First-principles data

Q: What does r²SCAN+rVV10 give for PtInF6 (space group C2/m, No. 12)?
A: The electron mass (at 3° from [10−1]) is 1.2 m_e and the electron mass (at 3° from [101]) is 6.8 m_e.

Q: What does r²SCAN+rVV10 give for BiNi2Te3 (space group R-3m, No. 166)?
A: The resistivity times mean free path along worst axis is 31.8 ×10⁻¹⁶ Ω m².

Q: What does r2SCAN give for Ba2Pd5Si4 (space group Cmce, No. 64)?
A: The formation energy is -0.76 eV/atom.

Task: estimate the r²SCAN+rVV10 result for C4H5N3 (space group C2/c, No. 15).
Answer: hole mass (at 12° from the normal to the ab plane) 3.7 m_e, hole mass (along b) 9.1 m_e and hole mass (at 12° from a) 9.8 m_e

Q: What does r2SCAN give for SrAg8In4 (space group I4/mmm, No. 139)?
A: The interband ε2 (3 eV) is 6.7 and the interband ε2 (5 eV) is 4.2.

Task: estimate the r2SCAN result for Mo2IrPt (space group Pmm2, No. 25).
Answer: interband ε2 (3 eV) 34 and interband ε2 (5 eV) 12

Q: What does r²SCAN shifted to the HSE06 gap give for InNbF5 (space group Imma, No. 74)?
A: The calculated onset above band gap is 1.39 eV, the onset of direct absorption at 10 per μm is 3.73 eV, the direct absorption at 589 nm is 0.00 per μm and the efficiency of an ideal solar cell 0.5 μm thick by direct absorption is 1.1 %.

Q: What does r²SCAN+U give for Ca3Mn2V3O12 (space group Ia-3d)?
A: The net magnetic moment is 0.55 μB/atom.